formula  symmetry  case  method  a_iso(¹¹B) [MHz]  ¹¹B anisotropic hyperfine constant b (A∥ = a + 2b) [MHz]  e²qQ/h for ¹¹B [MHz]  N↑ − N↓ in the atom's Voronoi cell [electrons]
boron nitride  F-43m, No. 216  silicon–vacancy complex (Si_B–V_N), charge 0, spin 1, about C3v symmetry, nucleus: B with 3 N at 1.54 to 1.56 Å and 1 Si at 2.18 Å, 2.18 Å from the atom with the most spin, mean of 3 alike  PBEsol on HSE06 geometries  71.7  12.4  0.43  0.335